Calculated properties

A neutral B atom on Ga's site in clean GaN(11-20) (1.14 nm² cell) was studied in r2SCAN+rVV10 (remark: this method missed its lab check), where its segregation energy from the fifth atomic layer to the top atomic layer (negative if favourable) equals -2.12 eV, its energy change on moving the solute from the fifth to the second atomic layer (negative if favourable) equals -0.37 eV, its segregation energy from the fifth to the third atomic layer (negative if favorable) equals 0.01 eV and its segregation energy from the fifth atomic layer to the fourth atomic layer (negative if favourable) equals -0.09 eV.